DFT results

With AFQMC, we obtain for AlB₄P₄Sb (I4̄) a cohesive energy of 4.729 eV/atom.

With AFQMC, we obtain for lithium bisulfide (Ama2) a cohesive energy of 3.244 eV/atom.